Calculated properties

ScPdGa5 (P4/mmm) was studied in GGA-PBEsol (remark: without LO-TO splitting), where its highest optical phonon frequency at Γ equals 247 1/cm.